Calculated properties

formula; space group; system; method; result; experimental value
Ag2SbOF5; Imm2, orthorhombic; -; r²SCAN; "density ρ 4.404 g cm⁻³; average nearest-neighbor distance 1.971 Å; unit-cell edge length a 6.537 Å; lattice constant b 7.797 Å; lattice constant c 6.635 Å; average of the 6 shortest interatomic distances from the Sb site 1.922 Å"; -
In2Ga2P3As; Cmm2, orthorhombic; -; r²SCAN; "density ρ 4.742 g cm⁻³; average nearest-neighbor distance 2.440 Å; unit-cell edge length a 8.063 Å; lattice constant b 8.088 Å; lattice constant c 5.766 Å; average of the 4 shortest interatomic distances from the As site 2.523 Å"; -
Ag2MgI4; P-42m; -; r²SCAN; "density ρ 4.682 g cm⁻³; average nearest-neighbor distance 2.781 Å; unit-cell edge length a 6.527 Å; lattice constant c 6.225 Å; average of the 4 shortest interatomic distances from the Mg site 2.754 Å"; -
Rb2AgAuSe2; P-6m2, hexagonal; -; r²SCAN; "density ρ 5.930 g cm⁻³; average nearest-neighbor distance 2.946 Å; unit-cell edge length a 4.525 Å; lattice constant c 10.01 Å; average of the 3 shortest interatomic distances from the Se site 2.613 Å"; -
Ti6Al3C2N; Cm; -; r²SCAN; "density ρ 4.136 g cm⁻³; average nearest-neighbor distance 2.275 Å; unit-cell edge length a 5.241 Å; lattice constant b 9.080 Å; lattice constant c 7.073 Å; lattice parameter β (conventional cell) 104.3 degrees"; -
Rh4Sb3AsSe4; R3, rhombohedral; -; HSE; "density ρ 8.446 g cm⁻³; average nearest-neighbor distance 2.521 Å; unit-cell edge length a 8.622 Å; lattice constant c 10.70 Å; average bond length from Sb to its 4 closest atoms 2.582 Å; average bond length from As to its 4 closest atoms 2.500 Å"; -
AlPbP; P3m1, trigonal; -; r²SCAN; "density ρ 5.684 g cm⁻³; average nearest-neighbor distance 2.498 Å; unit-cell edge length a 3.788 Å; lattice constant c 12.47 Å; average of the 4 shortest interatomic distances from the Pb site 3.363 Å"; -
TaZrB4; P6/mmm, hexagonal; -; r²SCAN; "density ρ 9.032 g cm⁻³; average nearest-neighbor distance 2.033 Å; unit-cell edge length a 3.127 Å; lattice constant c 6.849 Å; average of the 12 shortest interatomic distances from the Ta site 2.443 Å"; -
BaMgO2; Pnma, orthorhombic; -; GGA-PBEsol; "density ρ 5.208 g cm⁻³; average nearest-neighbor distance 2.167 Å; unit-cell edge length a 5.954 Å; lattice constant b 3.463 Å; lattice constant c 11.98 Å; d_min(Mg–any atom) 1.956 Å"; -
Zn4SnS5; I4/mmm, tetragonal; -; r²SCAN; "density ρ 5.021 g cm⁻³; average nearest-neighbor distance 2.481 Å; unit-cell edge length a 3.725 Å; lattice constant c 25.77 Å; average of the 6 shortest interatomic distances from the Zn site 2.602 Å"; -
CaCuC2; Amm2; -; r²SCAN; "density ρ 4.054 g cm⁻³; average nearest-neighbor distance 1.821 Å; unit-cell edge length a 3.735 Å; lattice constant b 4.590 Å; lattice constant c 6.098 Å; average of the 4 shortest interatomic distances from the Cu site 2.018 Å"; -
MnAl; P4/mmm; at 15 GPa; GGA-PBEsol; "density ρ 5.938 g cm⁻³; average nearest-neighbor distance 2.460 Å; min. Al–1NN distance 2.460 Å; maximum first-shell bond length around aluminum 2.460 Å; ΔV/V_0 -7.363 %"; MnAl (τ (L1_0), P4/mmm) at ambient pressure: density = 5.2 g/cm³